First-principles data

formula	symmetry	case	functional	remark	result	experiment
Sr3HfTi2O9	P4/mmm	at 12 GPa	r2SCAN0	-	calculated bandgap energy 4.48 eV	-
GeSn$_{5}$N$_{8}$	F$\bar{4}$3m, #216	-	r2SCAN meta-GGA	-	calculated min. direct gap 0.806 eV	-
GaAl$_{2}$As$_{3}$	P3m1, #156	constrained to the GaAl$_{2}$P$_{3}$ lattice	HSE06@PBE	-	calculated min. direct gap 2.649 eV	-
LiBaF3	Pm-3m	+1.5% shear strain between [110] and [001]	HSE06@PBE	-	calculated min. direct gap 8.862 eV	unstrained LiBaF3 (Pm-3m): band gap = 9.8 eV
NbTaCr2N2	P4mm	on the lattice of NbWCr2N2	DFT (PBE)	-	directionally averaged bare plasma frequency 5.741 eV; Drude plasma frequency for light polarized in the basal plane 6.847 eV; c-axis unscreened plasma energy 2.259 eV; product of resistivity and electron mean free path, averaged over directions 9.995 10⁻¹⁶ Ω m²; in-plane ρλ product 7.182 10⁻¹⁶ Ω m²; (ρλ)_c 46.19 10⁻¹⁶ Ω m²	-
SnWO5	Cc	at 2 GPa	MS2	-	volume 11.8 Å³/atom	-
AgCuCl$_{2}$	P3m1, #156	pressure: 2 GPa	GFN1-xTB (tight binding)	-	volume 22.8 Å³/atom	-
BiSbSeTe$_{2}$	-	atomically thin sheet, under an in-plane biaxial strain of +1.5%	HSE06@PBE	doubtful	EA 4.18 eV	-
CdHgTe$_{2}$	R3m, #160	-	DFT (PBEsol)	-	density 6.855 g/cm3; nearest-neighbor distance averaged over all atoms 2.815 Å; lattice parameter along the a axis 4.603 Å; unit-cell parameter c 22.50 Å; average distance from the Te site to its 4 nearest neighbors 2.817 Å	-
Li4GeCO6	C2	at 8 GPa	r2SCAN meta-GGA	-	calculated min. direct gap 5.396 eV	-
buetschliite (K$_{2}$CaC$_{2}$O$_{6}$)	-	(0001) biaxial strain, ε = +1.5%	r2SCAN meta-GGA	-	electron effective mass 1.18 m_e	-
BaPbTi$_{2}$O$_{6}$	Pmm2, #25	(010) biaxial strain, ε = +0.8%	DFT (PBE)	doubtful: it relaxed to a cell whose proportions differ from the given one's by over 8%	volume 14.1 Å³/atom	-
CuTe	-	sheet	DFT (PBEsol)	-	vacuum work function 4.40 eV	-
SnS$_{2}$ (tin disulfide)	Fd$\bar{3}$m, #227	[110] axis strained uniaxially by +2%	revTPSS	-	volume 23.7 Å³/atom	-
monoclinic cesium dihydrogen phosphate	P2$_{1}$/m, #11	(001) biaxial strain, ε = +0.75%	HSE06@PBE	-	calculated bandgap energy 6.83 eV	-
Zn6S2Se3Te	Cm	-2.4% uniaxial strain along [010]	HSE06@PBE	-	calculated min. direct gap 1.896 eV	-
Ru$_{3}$NiCuAl$_{3}$	Amm2, #38	(001) biaxial strain, ε = -0.5%	DFT (PBE)	-	distance from Ru to its farthest first-shell neighbor 3.031 Å; ε$_{zz}$ (z normal to the (001) plane) 0.363 %	-
NbMoCo$_{4}$	F$\bar{4}$3m, #216	-	DFT (PBE)	-	calculated bandgap energy 0.00 eV	-
PbSiCSn	Cm, #8	-	AM05	-	DOS near E$_{F}$ (about ±0.4 eV) 0.329 states/eV per atom	-
B$_{3}$NPAs	P3m1, #156	-	DFT (PBE)	-	elastic constant C$_{44}$ 121.0 GPa; Poisson's ratio (Voigt–Reuss–Hill average) 0.288; estimated Vickers hardness (empirical correlation) 12.63 GPa; polycrystalline longitudinal sound velocity 8.409 km/s; transverse sound velocity v$_{t}$ of the polycrystalline aggregate 4.592 km/s; Debye temperature from elastic wave velocities 693.5 K	-
ZrTaN$_{2}$	P$\bar{6}$m2, #187	-	DFT (PBE)	-	frequency of the lowest Γ-point optical mode (negative values denote imaginary frequencies) 135.4 cm^-1	-
Hg$_{2}$Cd$_{3}$S$_{2}$Se$_{3}$	R3m, #160	-	DFT (PBEsol)	-	E$_{f}$ -0.41 eV per atom	-
TiNbCo$_{4}$Al$_{2}$	P$\bar{4}$m2, #115	(001) biaxial strain, ε = +0.5%	PET-OMat-S (machine-learned potential)	-	volume 13.0 Å³/atom	-
AsMnO$_{3}$	I4mm, #107	-	rev-vdW-DF2	-	volume 11.9 Å³/atom	-